Computed values

Task: estimate the r2SCAN ΔSCF on r2SCAN+rVV10 geometries result for a Cl atom (bonded to Ta; Cl-Ta 2.30 Å) of intact adsorbed TaCl5 on Mo(110)-(2×1)-O (θ = 1/2, 3-fold hollow sites) (coverage 0.89 per nm²) (remark: not checked against measurements; at best metastable, as a reacted form is lower; a charge-transfer final state, so the main line may lie higher).
Answer: Cl 2p3/2 binding energy plus the adsorbate-free surface's work function, minus the 2p3/2 binding energy of Cl bonded to Ta in gaseous TaCl5 at 2.27 Å from its heavy neighbor -2.42 eV and final-state (screening) part of the Cl 2p3/2 shift (relative to Cl bonded to Ta in gaseous TaCl5, 2.27 Å from its heavy neighbour, after adding the adsorbate-free surface's work function) -2.07 eV

Task: estimate the r2SCAN ΔSCF on r2SCAN+rVV10 geometries result for a Cl atom (bonded to Si) of intact adsorbed SiHCl3 on clean (010) face of orthorhombic NiSi (Pnma, shortest axis b) (coverage 0.89 per nm²) (remark: not checked against measurements; the thin slab distorts; the surface is metastable, as it has a lower form; at best metastable, as a reacted form is lower).
Answer: Cl 2p3/2 binding energy plus the adsorbate-free surface's work function minus the 2p3/2 binding energy of Cl bonded to Si in gaseous SiHCl3 -2.67 eV, ΔBE_initial(Cl 2p3/2) vs. Cl bonded to Si in SiHCl3(g), with Φ of the adsorbate-free surface added -0.41 eV and Cl 2p3/2 BE shift due to final-state effects, referenced to Cl bound to Si in SiHCl3 vapor (WF of the adsorbate-free surface added to the BE) -2.26 eV

Task: estimate the r2SCAN ΔSCF on r2SCAN+rVV10 geometries result for a Cl atom (in Cl3Si; bonded to Si; one of 2 alike) of reacted SiCl4 (split into Cl3Si (on Al and Ni) and Cl (on Al and Ni)) on bare, unpassivated (110) NiAl (coverage 1.08 per nm²) (remark: not checked against measurements; other products may be lower).
Answer: Cl 2p3/2 binding energy plus the adsorbate-free surface's work function minus the 2p3/2 binding energy of Cl bonded to Si in gaseous SiCl4 -2.77 eV, ΔBE_initial(Cl 2p3/2) vs. Cl bonded to Si in SiCl4(g), with Φ of the adsorbate-free surface added -0.53 eV and Cl 2p3/2 BE shift due to final-state effects, referenced to Cl bound to Si in SiCl4 vapor (WF of the adsorbate-free surface added to the BE) -2.24 eV

Task: estimate the RPBE ΔSCF on r2SCAN+rVV10 geometries result for a Cl atom (in Cl2Si; bonded to Si) of reacted SiH2Cl2 (split into Cl2Si (on Ru) and 2 × H (on Ru)) on adsorbate-free Ru (0001) facet (coverage 0.99 per nm²) (remark: not checked against measurements; other products may be lower).
Answer: Cl 2p3/2 binding energy plus the adsorbate-free surface's work function minus the 2p3/2 binding energy of Cl bonded to Si in gaseous SiH2Cl2 -2.60 eV